Within PBE, Li2GaAlGe2 in R3m (+1.8% shear strain between [11-20] and [0001]) is found to have a strain energy of 0.786 meV atom⁻¹ and a shear stress τ of 0.749 GPa.

Within r2SCAN, B2 TiRu in Pm-3m is found to have a DOS near E_F (about ±0.2 eV) of 0.223 states/eV per atom and an avg. Fermi velocity v_F of 7.471 10⁵ m/s.

Within PBE+D3(BJ), ordered WSe1.25Te0.75 in Cm (under uniaxial strain of +1.5% in the [001] direction) is found to have a longest Te bond length in the first coordination shell of 2.735 Å and an average transverse strain of -0.249 %.

Within PBEsol, Se in Pmma ((100)-plane biaxial strain: +1.2%) is found to have a longest Se bond length in the first coordination shell of 2.945 Å and an out-of-plane strain ε_⊥ for the (100) orientation of -1.446 %.

Within r2SCAN, ordered SnS0.5Se0.5 in P4/mmm (under uniaxial strain of +0.8% in the [100] direction) (remark: without LO-TO splitting) is found to have a highest Γ-point phonon frequency of 95 cm-1.

La3Al3N2O6 in Cm (+1.2% uniaxial strain along [001]) was studied in PBEsol, where its direction-averaged hole mass m_h (harmonic mean) equals 3.832 m_0, its strain energy equals 1.016 meV atom⁻¹ and its longitudinal stress in uniaxial tension (+) or compression (−) equals 1.942 GPa.

Within MACE-MPA-0+D3(BJ) (machine-learned potential), ordered W0.25Mo0.75SSe in P3m1 ((0001)-plane biaxial strain: +2%) is found to have a volume per atom of 20 A^3/atom.

Within r2SCAN, ordered Hf0.5Ti0.5NbSi2 in Pmmm is found to have a computed energy gap of 0.0 eV.

Within RPBE, MoFeIr2B2 in Pmn21 is found to have a DOS near E_F (about ±0.4 eV) of 0.559 states/eV per atom, a spin polarisation of the electronic states near the Fermi level of -3.97 % and a maximum local spin moment of 2.286 μB.

Within PBEsol, scrutinyite-type SnO2 (remark: doubtful) is found to have a direction-averaged hole mass m_h (harmonic mean) of 2.249 m_0.

SrGeS3 in R3m (on the lattice of SrSnS3) was studied in PBEsol, where its computed lowest direct bandgap equals 0.438 eV.

PdAg3 in P-6m2 was studied in LDA, where its DOS near E_F (about ±0.2 eV) equals 0.361 states/eV per atom, its avg. Fermi velocity v_F equals 8.740 10⁵ m/s, its polycrystalline shear modulus in the Voigt-Reuss-Hill approximation equals 48.45 GPa, its polycrystalline Young's modulus (Hill) equals 131.9 GPa, its C11 equals 241.6 GPa and its C12 equals 139.2 GPa.